{"formula": "a-InGaZnO4 cooled at a rate of 3 × 10¹² K/s", "case": "O atom (bonded to 2 In, 1 Ga and 1 Zn; 3.74 Å from the defect) at an O vacancy (charge +2; the missing O was bonded to 2 In, 1 Ga and 1 Zn; nearest metals In at 2.3 Å, Zn at 2.4 Å, In at 2.4 Å, Ga at 2.7 Å and Zn at 3.2 Å)", "xc": "LAK on r2SCAN geometries", "remark": "such values missed their lab check; a learned potential made the glass", "C_Q(¹⁷O) [MHz]": 3.78}